DFT results

Within r2SCAN, CuTe₇Se₈O₃₂ in P1 (remark: the magnetic order is undecided) is found to have a net spin moment of 0.02 μ_B/atom.

PbSnO₄ in P2/c was studied in r2SCAN, where its net spin moment equals 0.00 μ_B/atom.